Computed values

formula & space group & theory & mean interband ε2 from 800 to 2500 nm \\
\hline
Nb5Ru6Ge & Immm & DFT (r2SCAN) & 41 \\